Simulation summary

triclinic GeO8Si2Sn (space group P1, no. 1) / rigid-ion Morse (force field) / elastic Debye temperature 300.3 K
cubic ordered Cd0.75Hg0.25Te (space group P-43m, no. 215) / DFT-PBEsol / elastic Debye temperature 153.4 K